{"formula": "P1 S3 Sb1", "sg": "Pmn21, orthorhombic", "xc": "r²SCAN+D4", "remark": "doubtful: it includes the strain energy of another functional's geometry", "alloy formation enthalpy from the Pnma parent compounds Sb2S3 and P2S3 [meV atom⁻¹]": 51.06}